DFT results

titanium(0001) on an Ag2BaGeS4(100) substrate by r2SCAN+rVV10 → shortest distance across 2.31 Å, interface dipole 0.0343 eV
PtCoO2(0001) on a Ba3As2O8(0001) substrate, fit 2 by r2SCAN+rVV10 → shortest distance across 2.06 Å, interface dipole 3.12 eV
tantalum(110) on a silicon(110) substrate by r2SCAN+rVV10 → shortest distance across 2.49 Å, interface dipole -0.0345 eV
Pt2B(0001) on a magnesium cyanamide (11-20) substrate by r2SCAN+rVV10 → shortest distance across 2.19 Å, interface dipole 1.67 eV
Nb3B4(001) on a tin selenide (010) (Cmcm) substrate, fit 2 by r2SCAN+rVV10 → shortest distance across 2.62 Å, interface dipole 0.326 eV
Pnma Ni3B(010) on P-62m TaN(10-10) by r2SCAN+rVV10 → shortest distance across 1.86 Å
PtSn(10-10) on a calcium zirconate (010) substrate, fit 2 by r2SCAN+rVV10 → shortest distance across 2.14 Å, interface dipole 1.31 eV
zirconium monosilicide (010) on a dititanium nitride (110) substrate by r2SCAN+rVV10 → shortest distance across 1.99 Å
I41/amd Sn(110) on P63/mmc Pt2Si3(0001), fit 2 by r2SCAN+rVV10 → shortest distance across 2.71 Å
Pm-3m ScAl3(110) on Fm-3m Rb2O(110), fit 3 by r2SCAN+rVV10 → shortest distance across 1.83 Å, interface dipole 2.71 eV
magnesium(0001) on an indium monoselenide (0001) (P63/mmc) substrate by r2SCAN+rVV10 → shortest distance across 2.86 Å, interface dipole -0.419 eV
Pm-3m ZrIr3(100) on F-43m YNiSb(100) by r2SCAN+rVV10 → shortest distance across 2.44 Å, interface dipole 1.39 eV